Simulation summary

According to r²SCAN+rVV10, the band of the bend of CH bonded to two C and Hf (the 2nd highest in wavenumber of 6 such; one mode per cell) at the reacting site after the step O-H* + HfCp(NMe2)3 → O-Hf(C5H5)(NMe2)2* + HNMe2 on (101)-oriented alpha-cristobalite SiO₂ with 4.9 Q3 Si-OH surface sites per nm² (slab model with a cell area of 1.6 nm²) (remark: not checked against measurements; the product may have lower forms) has an infrared intensity I_⊥ (per cell, field perpendicular to the surface plane) of 0.2 km/mol. According to DFT-PBEsol, the band of the antisymmetric deformation of CH3 bonded to Si (4 modes per cell) at the reacting site after the step N-H* + SiMe3(NMe2) → N-SiMe2(NMe2)* + CH4 on β-Si₃N₄(0001) covered with NH₂ (6.0 nm⁻²) and NH (6.0 nm⁻²) (slab model with a cell area of 1.5 nm²) (remark: not checked against measurements; the product may have lower forms) has an infrared intensity I_⊥ (per cell, field perpendicular to the surface plane) of 0.9 km/mol. At the rev-vdW-DF2 level, the band of the bend of SiH bonded to three Si (4 modes per cell) at the reacting site after the step SiH3Cl(g) → SiH3* + Cl* (at two bonded surface atoms (bare Si and bare Si)) on Si(110) slab with H atoms on the remaining surface sites (slab model with a cell area of 1.3 nm²) (remark: not checked against measurements; the product may have lower forms) shows an infrared intensity I_⊥ (per cell, field perpendicular to the surface plane) of 1.8 km/mol. At the DFT-PBEsol level, the band of the rock of CH3 bonded to Si (mixed with the antisymmetric Si-C stretch of CH3 bonded to Si; the 2nd highest in wavenumber of 3 such; 2 modes per cell) at the reacting site after the step SiMe3(NMe2) → SiMe3* + NMe2* on pristine m-HfO₂(-111) surface (slab model with a cell area of 1.3 nm²) (remark: not checked against measurements; the product may have lower forms) shows an infrared intensity I_⊥ (per cell, field perpendicular to the surface plane) of 0.5 km/mol.